DFT results

clean Rh(111), surface Rh atom (bonded to 9 Rh, and to C of the adsorbate; 0.1 Å above the adsorbate-free surface's top heavy atom; one of 3 alike) beside the adsorbed product of the step NMe2* → NMe* + CH3* (earlier: NMe2 is adsorbed alone), surface concentration Γ = 1.01 nm⁻² / r2SCAN+rVV10 (remark: the product may have lower forms) / shortest bond length Rh-Rh: 2.66 Å / longest bond length Rh-Rh: 2.71 Å / bond length Rh-C (to the adsorbate): 2.28 Å